Calculated properties

ZrCl4 adsorbed on bare Pt(111), coverage 0.94 per nm², intact
functional: vdW-DF2
minimum Zr-Pt distance between adsorbate Zr and surface Pt: 2.77 angstrom